{"formula": "CdPb₅S₆", "sg": "Cmm2", "xc": "vdW-DF-cx", "remark": "doubtful: the gap is so narrow that the bands may be inverted", "conduction-band effective mass [m0]": 0.24}